{"formula": "Ca₄Pt", "sg": "Pm-3m", "xc": "r2SCAN", "E_f [eV/atom]": -0.47}
{"formula": "AgGa₂AsSe₂", "sg": "I-4m2", "xc": "r2SCAN", "E_f [eV/atom]": -0.49}